Simulation summary

Y6C2PS3 (space group C2/m) by HSE12 => DOS near E$_{F}$ (about ±0.4 eV) 0.141 states/eV per atom
tetragonal In$_{3}$AlAs$_{3}$P (space group No. 123) by HSE06 => DOS near E$_{F}$ (about ±0.4 eV) 0.381 states/eV per atom
cubic Sc$_{2}$RuCo (space group No. 225), Mn$_{\mathrm{Co}}$, 1 in every 8 substituted by r2SCAN (remark: doubtful) => DOS near E$_{F}$ (about ±0.4 eV) 0.597 states/eV per atom, degree of spin polarisation around E$_{F}$ -23.24 %, total magnetization of the cell 5.005 μB, maximum spin magnetic moment on a single atom 4.064 μB
orthorhombic copper germanium selenide, Zn$_{\mathrm{Cu}}$, 25% Zn doping by PBEsol => DOS near E$_{F}$ (about ±0.4 eV) 0.167 states/eV per atom
A15 Mo$_{3}$Ge by HSE06 => DOS near E$_{F}$ (about ±0.4 eV) 0.400 states/eV per atom
tetragonal Co$_{2}$Ni$_{3}$Si$_{10}$ (space group No. 139), Ge$_{\mathrm{Si}}$ (site 1 of 3), 2.5% Ge doping by HSE06 => DOS near E$_{F}$ (about ±0.4 eV) 0.132 states/eV per atom
monoclinic Ag$_{5}$Cu$_{4}$ (space group No. 12), Pt$_{\mathrm{Ag}}$ (site 2 of 3), 1 in every 20 substituted by r2SCAN => DOS near E$_{F}$ (about ±0.4 eV) 0.292 states/eV per atom
Ba2MgZn3Al4 (space group P-4m2) by HSE06 => DOS near E$_{F}$ (about ±0.4 eV) 0.434 states/eV per atom